strained cells' levels (r²SCAN, without spin-orbit coupling) gives NbHS2 (R3m) a valence-band deformation potential of 1.5 eV.

r²SCAN with independent particles and HSE06's gap, where absorption reaches 1 per μm gives KNbMoO6 (P1) (remark: by direct transitions alone, 0.52 eV above the indirect gap) a threshold energy hν for an absorption coefficient of 1 per micron of 3.89 eV.

r²SCAN+rVV10 predicts that AcSbTe3S (P4/nmm) has a solar absorptance α_s (flat surface) of 30 %, a plasmonic quality factor −ε_1/ε_2 at 633 nm of 1.76 and a reflectance (633 nm) of 72 %.

DFT-HSE06 predicts that Cd2PbP2 (P-3m1) has a theoretical energy band gap of 0.43 eV.

vdW-DF3-opt2 gives LiMgBN2 (I-4m2) a volume of 12.7 Å^3/atom.

r²SCAN+rVV10 predicts that AlNH2 (P3m1) has a net magnetic moment μ of 0.00 μ_B/atom.

r²SCAN+rVV10 gives NbI2Cl3 (P21) an enthalpy of formation of -1.10 eV atom⁻¹.

G0W0 with spin-orbit coupling predicts that SrSnGeSe3S (Cc) has a theoretical energy band gap of 2.23 eV.

DFT-r2SCAN predicts that GaAsP2O8 (C2/c) has an enthalpy of formation of -2.06 eV atom⁻¹.

DFT-r2SCAN predicts that MgTaN2 (I41/amd) has a crystal density of 9.53 g/cm³, a formation energy ΔE_cp relative to the most competing phases of 72 meV/atom, a cohesive energy of 6.10 eV atom⁻¹ and a density of states at the Fermi level of 0.20 per eV per atom.

a learned potential, which relaxed it where DFT didn't predicts that BaMgPdH5 (Amm2) has an equilibrium volume predicted by a machine-learned interatomic potential of 11.49 Å^3/atom, a formation energy after relaxation with a machine-learned potential only of -0.337 eV atom⁻¹ and an E_hull (ML potential only, no DFT relaxation) of 120 meV/atom.

DFT-r2SCAN gives CaHg2Cl6 (C2/m) an ε_∞ (r2SCAN) of 3.21.

DFT-PBEsol predicts that LiScPdPt (F-43m) has a crystal density of 9.63 g/cm³ and a density of states at the Fermi level of 0.35 per eV per atom.

DFT-HSE06 predicts that CsClF4 (C2/m) has a theoretical energy band gap of 5.98 eV.

r²SCAN+rVV10 gives NaMgBO3 (C2/c) an ε_s of 7.7.

DFT-r2SCAN gives IrBe2Si (Pmmn) a crystal density of 8.89 g/cm³, a formation energy ΔE_cp relative to the most competing phases of 170 meV/atom, a cohesive energy of 5.20 eV atom⁻¹ and a density of states at the Fermi level of 0.24 per eV per atom.

r²SCAN, of the electrons alone, at long wavelengths gives BeSO4 (P-43n) a n_max − n_min of 0.000 and a refractive index of 1.435.

DD-r²SCANH with spin-orbit coupling predicts that LuAu2ScO4 (P2/m) has a theoretical energy band gap of 3.26 eV.

DFT-r2SCAN gives TaWAs2 (P-6m2) a net magnetic moment μ of 0.00 μ_B/atom.

DFT-r2SCAN gives KPtCd4As2 (R-3m) a volume of 25.5 Å^3/atom.

DFT-r2SCAN gives Li2B2Se5 (Cmme) an average sound velocity v_m of 1.34 km s⁻¹, a maximum sound velocity over all directions of 3.22 km s⁻¹, a minimum sound velocity over all directions of 0.70 km s⁻¹, a longitudinal acoustic impedance of the polycrystalline aggregate of 9.0 MRayl and a Cahill–Watson–Pohl κ_L,min at room temperature of 0.34 W m⁻¹ K⁻¹.

DFT-r2SCAN predicts that Y2Th2FeC3 (Immm) has a highest magnetic moment on any atom of 2.17 μB, a magnetization of 0.00 T, a Fermi-level spin polarization magnitude of 0.0 % and an energy gain of the FM state over the most stable alternative spin configuration of -175.2 meV per magnetic atom.

DFT-HSE06 gives MnGeTe2 (I41/amd) a theoretical energy band gap of 0.62 eV.

r²SCAN+rVV10 gives CaCu2P2 (I4/mmm) a volume of 15.4 Å^3/atom.